DFT results

clean NiAl(110) slab, surface Al atom (bonded to 6 Ni and 2 Al, and to F of the adsorbate; 0.2 Å above the adsorbate-free surface's top heavy atom; one of 2 alike) beside intact adsorbed SiF4, surface coverage 1.08 nm⁻² / r²SCAN+rVV10 (remark: partly dissociated, with a bond stretched by over 18%) / shortest Al–Ni bond 2.50 Å / longest Al–Ni bond length 2.72 Å / minimum bond distance r$_{min}$(Al–Al) 2.88 Å / length of the longest aluminum–aluminum bond 2.90 Å / bond length between surface Al and adsorbate F 1.83 Å